DFT results

r2SCAN+D3(BJ) predicts that CH3Cl [Cmc2_1] has an atomic volume of 11 Å3/atom.
HSE06+D3(BJ) gives C6H2F4O2 [P2_1/c] (+3% (010) biaxial strain) an atomic volume of 11 Å3/atom.